First-principles data

The (11-20) face of rhombohedral ordered Ga0.8Al0.2P (R3m) (3.8 Å thick) was studied in revPBE, where its calculated smallest direct gap equals 2.203 eV. A sheet of rhombohedral Sb2Se2Te (R3m) (3-layer) was studied in DFT-HSE06, where its calculated smallest direct gap equals 0.229 eV. Within PBE0@PBE, a sheet of rhombohedral GaInSSe (R3m) (4-layer) is found to have a calculated smallest direct gap of 1.809 eV. The (11-20) surface of AlBN2 (P3m1) (4.3 Å film) was studied in PBE0@PBE, where its calculated smallest direct gap equals 3.519 eV. The (11-20) face of rhombohedral InKS2 (R-3m) (7.8 Å thick) was studied in DFT-PBE, where its calculated smallest direct gap equals 2.519 eV. Within optB88-vdW, the (11-20) face of CuPt-ordered Ga0.5In0.5As (R3m) (8.3 Å thick) is found to have a calculated smallest direct gap of 0.941 eV. In the lab, bulk Ga0.5In0.5As (alloy, F-43m) shows a band gap of 0.81 eV. A (001) film of AlN (about 10 Å thick) was studied in DFT (LDA), where its calculated smallest direct gap equals 3.630 eV. Within HSE06@PBE, a sheet of W2S3Se (Pm) (3 layers) is found to have a calculated smallest direct gap of 2.044 eV.